First-principles data

## Ta2NbCN2 (Pm), +2.25% uniaxial strain along [010]
DFT (PBEsol) results
density of states within about 0.2 eV of the Fermi level: 0.225 states/eV per atom